{"compound": "CeTi7Fe8", "space_group": "Pm-3m", "method": "r2SCAN", "net moment [μB per atom]": 0.34}
{"compound": "CeOsZn11", "space_group": "C2/m", "method": "PBE", "density [g/cm³]": 8.32, "energy above competing phases [meV/atom]": 54, "cohesive energy [eV/atom]": 2.05, "states at Fermi level [per eV per atom]": 0.79}
{"compound": "KH4F5", "space_group": "C2/m", "experimental value": "KH4F5 (scheelite type, I41/a): density = 1.7 g/cm³ (single crystal, X-ray density, single-crystal X-ray diffraction)", "method": "r²SCAN+rVV10", "density [g/cm³]": 2.13, "energy above competing phases [meV/atom]": 28, "cohesive energy [eV/atom]": 3.47}
{"compound": "RbScSe2", "space_group": "R-3m", "method": "r²SCAN+rVV10", "energy of formation [eV per atom]": -1.87}
{"compound": "Li2MgSiO4", "space_group": "I-4", "method": "r2SCAN", "density [g/cm³]": 2.64, "energy above competing phases [meV/atom]": 24, "cohesive energy [eV/atom]": 5.40}
{"compound": "CsTlHfF6", "space_group": "P3m1", "method": "r2SCAN", "density [g/cm³]": 6.30, "energy above competing phases [meV/atom]": 12, "cohesive energy [eV/atom]": 5.04}
{"compound": "CoAlF6", "space_group": "P-1", "method": "r²SCAN+U", "net moment [μB per atom]": 0.00}
{"compound": "Rh8Zn", "space_group": "I4/mmm", "method": "r2SCAN", "density [g/cm³]": 11.90, "energy above competing phases [meV/atom]": 58, "cohesive energy [eV/atom]": 5.04, "states at Fermi level [per eV per atom]": 1.25}
{"compound": "RuOsTe4", "space_group": "P21/c", "method": "HSE06", "calculated least direct gap [eV]": 0.71}
{"compound": "BaFe2(AsO4)2", "space_group": "P1", "method": "r²SCAN+U", "volume [Å³ per atom]": 13.4}
{"compound": "MnVN2", "space_group": "Cmcm", "method": "r2SCAN", "net moment [μB per atom]": 0.00}
{"compound": "Sr4Mn7As6Se2", "space_group": "Cm", "method": "r²SCAN+rVV10", "energy of formation [eV per atom]": -1.02}